DFT results

LAK on r2SCAN geometries predicts that a Zn atom (bonded to 5 O; to 4 O without the defect; 2.53 Å from the defect) at interstitial H (charge +1; as a hydroxyl; nearest metals Zn at 2.4 Å, Zn at 2.5 Å, In at 2.6 Å, In at 2.8 Å and Ga at 3.3 Å) in amorphous InGaZnO4 (cooled at 3 K/ps) (remark: such values missed their lab check; a learned potential made the glass; the sign means little, as η is near 1) has a quadrupole coupling C_Q of ⁶⁷Zn of -5.2 MHz.